Simulation summary

orthorhombic ordered In₀.₁₂₅Ga₀.₆₂₅Al₀.₂₅N (space group C222, #21), neutral N(Ga) center (site 2 of 3), 32-atom cell by hybrid DFT (HSE06) -> calculated widest gap near the Fermi level 1.435 eV, calculated gap between filled and empty levels 1.435 eV